Compound, Space group, Case, Functional, Remark, Isotropic ¹¹⁵In hyperfine coupling a [MHz], Axial ¹¹⁵In hyperfine coupling b (A∥ = a + 2b) [MHz]
cubic In2O3, -, "N_i center, charge +1, spin 1, about C1 symmetry, nucleus: In with 6 O at 2.09 to 2.36 Å and 1 N at 2.33 Å, 2.33 Å from the atom with the most spin", DFT-HSE06, the isotropic part lacks core polarization, -31.3, 3.69
InGaZnO4, P2/m, "S on O's site, Ga and Zn ordered in rows, charge +3, spin 1/2, on the O site with 3 In and 1 Zn at a mean 2.12 Å, about C1 symmetry, nucleus: In with 6 O at 2.14 to 2.23 Å, 4.22 Å from the atom with the most spin", DFT-HSE06, this charge is never the stable one; the isotropic part lacks core polarization, 0.55, 7.72